DFT results

PET-OMat-S (machine-learned potential) run on Ni3Ta [Pm-3n], neutral v_{Ta} center, Ni-rich limit, 32-atom supercell finished: defect formation energy = 2.8 eV
HISS run on Nb3WMo2, (010) film, about 8 Å thick ({100} on the underlying tetragonal axes) finished: work function = 3.7 eV
GGA-PBEsol run on In2AgBa2(010) surface [C2/m], 10.4-Å-thick slab finished: mean distance to the nearest neighbour = 2.979 Å, distance between the film's outermost nuclei = 8.306 Å, shortest distance between two atoms = 2.744 Å
N12 run on Co3ZnTe4O12 [P-1] (remark: not the ground state) finished: net moment = 0.5 μB per atom
HSE06 run on Cd3PbS4 [Cm] finished: calculated widest gap near the Fermi level = 2.182 eV, calculated gap between filled and empty levels = 2.182 eV
GGA-PBEsol run on Cu4PdPt4(100) surface [I4/mmm], 8.0-Å-thick slab finished: work function = 5.0 eV
vdW-DF3-opt1 run on AlIrZrMg [F-43m] finished: hole mass (harmonic mean over directions) = 0.610 m_e
MGGAC run on TlYP2Se6 [P2_1], Cl_{Se} center (site 6 of 6), 4.17% Cl substitution finished: net spin moment of the cell = 1.006 μB, largest spin moment on one atom = 0.185 μB